Q: What does SevenNet-0 (machine-learned potential) give for a neutral V_N center (next to 6 Sc) in ScInN2 (space group R-3m) (32-atom cell, from the pure elements)?
A: The formation energy E_f is 4.23 eV.

Task: estimate the r2SCAN+rVV10 result for an ultrathin sheet of CrSBr (space group Pmmn) (2 layers).
Answer: electron affinity (EA) 5.49 eV

Q: What does PBEsol give for Mn2ZnAl (space group P4/mmm)?
A: The bulk modulus is 133 GPa.

Q: What does HSE06 give for MgZn4SSe4(11-20) surface (space group R3m) (4.0 Å film)?
A: The theoretical minimum direct energy gap is 3.525 eV.

Task: estimate the LDA result for CdPb2Hg3S3Se3 (space group P31m).
Answer: volume 28.9 Å³/atom

Task: estimate the PBEsol result for Ga2InSb3(11-20) surface (space group P3m1) (4.4 Å film).
Answer: mean nearest-neighbor separation 2.640 Å, slab thickness d between the centres of the outermost atoms 3.074 Å and minimum distance between any two atoms 2.605 Å

Q: What does PBE give for a neutral O_i center in CsFeS2 (space group Imm2) (32-atom cell)?
A: The net spin magnetization integrated over the cell is 0.000 Bohr magnetons and the largest local spin magnetic moment μ_spin is 2.684 Bohr magnetons.

Q: What does HSE06@PBE give for the (100) surface of GeSiO4 (space group Pmn21) (7.0 Å film)?
A: The theoretical minimum direct energy gap is 2.921 eV.

Task: estimate the PBE result for Si2GeSn(11-20) surface (space group R3m) (8.2 Å film, hydrogen-capped).
Answer: surface energy γ relative to the bulk crystal and gas-phase H2 0.121 J/m²

Q: What does HSE06@PBE give for an ultrathin sheet of ZrSn3S8 (space group P2/m) (1 layer)?
A: The electron affinity (EA) is 5.45 eV.

Q: What does PBE give for a neutral V_I center in a sheet of Zn2PI (36-atom cell)?
A: The theoretical maximum bandgap in the neighbourhood of the Fermi energy is 0.874 eV and the theoretical occupied-unoccupied gap is 0.000 eV.

Task: estimate the LDA result for a neutral W_Hf center in HfWO5 (space group Pmc2_1) (28-atom cell, from the pure elements) (remark: doubtful: it includes the strain energy of another functional's geometry).
Answer: formation energy E_f 5.17 eV